Computed values

At the r²SCAN level, the 237Np Mössbauer spectrum of cubic Cs4BaNp3O12 (No. 229) shows an isomer shift (IS) at the Np site relative to NpAl2 of -55 mm/s.
According to r²SCAN, the 237Np Mössbauer spectrum of tetragonal Na4NpS5 (No. 87) has an isomer shift (IS) at the Np site relative to NpAl2 of -32 mm/s.
At the r²SCAN level, the 237Np Mössbauer spectrum of triclinic Li2MnNpO6 (No. 1) shows an isomer shift (IS) at the Np site relative to NpAl2 of -81 mm/s.
According to r²SCAN, the 237Np Mössbauer spectrum of monoclinic In3NpCl6 (No. 14) has an isomer shift (IS) at the Np site relative to NpAl2 of 30 mm/s.
According to r²SCAN, the 237Np Mössbauer spectrum of Cs2InNpBr6 (Pmmn) has an isomer shift (IS) at the Np site relative to NpAl2 of 28 mm/s.
According to r²SCAN, the 237Np Mössbauer spectrum of Na4Sc3NpS8 (R-3m) has an isomer shift (IS) at the Np site relative to NpAl2 of 15 mm/s.
At the r²SCAN+rVV10 level, the 237Np Mössbauer spectrum of Cs4Y3NpTe8 (R-3m) shows an isomer shift (IS) at the Np site relative to NpAl2 of 24 mm/s.
According to r²SCAN+rVV10, the 237Np Mössbauer spectrum of Ba2BeNpS5 (Cmc21) has an isomer shift (IS) at the Np site relative to NpAl2 of -3 mm/s.
At the r²SCAN level, the 237Np Mössbauer spectrum of monoclinic K3NpCl7 (No. 8) shows an isomer shift (IS) at the Np site relative to NpAl2 of -2 mm/s.
According to r²SCAN, the 237Np Mössbauer spectrum of RhNpRuO6 (P-31c) has an isomer shift (IS) at the Np site relative to NpAl2 of -48 mm/s.
According to r²SCAN, the 237Np Mössbauer spectrum of trigonal Rb3Np(PO4)2 (No. 164) has an isomer shift (IS) at the Np site relative to NpAl2 of 34 mm/s.
According to r²SCAN, the 237Np Mössbauer spectrum of tetragonal Li4NpO5 (No. 87) has an isomer shift (IS) at the Np site relative to NpAl2 of -62 mm/s.
According to r²SCAN+rVV10, the 237Np Mössbauer spectrum of monoclinic Tl3Pb2NpS6 (No. 12) has an isomer shift (IS) at the Np site relative to NpAl2 of -19 mm/s.
At the r²SCAN+rVV10 level, the 237Np Mössbauer spectrum of Na4MnNp3Se8 (R-3m) shows an isomer shift (IS) at the Np site relative to NpAl2 of 13 mm/s.
According to r²SCAN, the 237Np Mössbauer spectrum of triclinic Ag2PbNpI8 (No. 2) has an isomer shift (IS) at the Np site relative to NpAl2 of 4 mm/s.
According to r²SCAN+rVV10, the 237Np Mössbauer spectrum of orthorhombic NpSn2S4 (No. 65) has an isomer shift (IS) at the Np site relative to NpAl2 of -3 mm/s.
At the r²SCAN level, the 237Np Mössbauer spectrum of monoclinic CsRb2NpBr6 (No. 14) shows an isomer shift (IS) at the Np site relative to NpAl2 of 29 mm/s.
According to r²SCAN, the 237Np Mössbauer spectrum of monoclinic Na3Ba2NpO6 (No. 12) has an isomer shift (IS) at the Np site relative to NpAl2 of -37 mm/s.
According to r²SCAN, the 237Np Mössbauer spectrum of monoclinic Fr3NpF7 (No. 8) has an isomer shift (IS) at the Np site relative to NpAl2 of -6 mm/s.
At the r²SCAN level, the 237Np Mössbauer spectrum of trigonal NaTlNpCl6 (No. 163) shows an isomer shift (IS) at the Np site relative to NpAl2 of -5 mm/s.
According to r²SCAN, the 237Np Mössbauer spectrum of hexagonal CsNpO2(CO3) (No. 194) has an isomer shift (IS) at the Np site relative to NpAl2 of -17 mm/s.
According to r²SCAN, the 237Np Mössbauer spectrum of trigonal CeNiNpO6 (No. 163) has an isomer shift (IS) at the Np site relative to NpAl2 of -61 mm/s.
According to r²SCAN, the 237Np Mössbauer spectrum of tetragonal Li2NpCl6 (No. 136) has an isomer shift (IS) at the Np site relative to NpAl2 of -4 mm/s.
At the r²SCAN level, the 237Np Mössbauer spectrum of tetragonal In2NpCl6 (No. 136) shows an isomer shift (IS) at the Np site relative to NpAl2 of -3 mm/s.